DFT results

According to r²SCAN+rVV10, an M-phase (P21/c) Hf₀.₅Zr₀.₅O₂ (001) film with 7 layers of metal ions and vacuum on both sides (interleaved Hf and Zr atomic planes, adsorbate-free) (remark: not checked against measurements) has a mean bond length in cation plane 1 from the higher-E_vac surface of 2.061 Å, a mean bond length in cation plane 2 from the higher-E_vac surface of 2.124 Å, a mean bond length in cation plane 3 from the higher-E_vac surface of 2.131 Å, a mean bond length in cation plane 4 from the higher-E_vac surface of 2.132 Å, a mean bond length in cation plane 5 from the higher-E_vac surface of 2.130 Å and a mean bond length in cation plane 6 from the higher-E_vac surface of 2.122 Å.